Simulation summary

1. ZrSi₂ (space group Cmcm), substitutional Ge on the Zr site: DFT (r2SCAN) (remark: not checked against measurements) heat of solution of germanium (references: bulk Ge and bulk Zr) 4.65 eV
2. Mo(acac)3* -> Mo(CH₃C(O)CC(CH₃)O)(acac)2* + H* on Mo(110), B precoverage 24.0 per nm², 1.75 nm² cell, acac: acetylacetonate: RPBE//rev-vdW-DF2 (remark: the search may have missed a lower arrangement of the layer) transition-state energy relative to the gas-phase reactant 1.43 eV
3. single layer of SnS-type SnSiSeTe with Si and Te in the upper sublayer and Sn and Se in the lower sublayer, relaxed from a polar start: r2SCAN+rVV10 (remark: not checked against measurements; the polarization's branch is taken from another method; another form is lower than the polar one) in-plane polarization P_2D 391 pC/m, cation effective charge over the full polar displacement 5.8 e
4. Ni(CO)₄ adsorbed at 2.9 N(CH₃)₂ nm⁻² precoverage on the Ni-terminated δ-Ni₂Si(100) surface (axes b<a<c), 1.05 nm² cell: optB88-vdW//rev-vdW-DF2 (remark: the same calculation in rev-vdW-DF2 missed its lab check on clean surfaces; the layer rearranges into a higher form than its reference, and a lower one may exist; an adsorbed state may be short-lived; it may split as it lands) E_ads (negative if bound) -1.65 eV, ΔΔE_ads vs. clean surface (positive = weaker binding) 0.44 eV